DFT results

| compound | system | functional | remark | interaction energy (2.4 Å apart) [eV] | interaction energy (2.6 Å apart) [eV] | interaction energy (2.8 Å apart) [eV] |
|---|---|---|---|---|---|---|
| pair of neutral Ne and Na atoms in vacuum | zero of energy at infinitely separated atoms, lowest electronic state obtained | scalar-relativistic Hartree-Fock | not checked against measurements | 0.213 | 0.161 | 0.124 |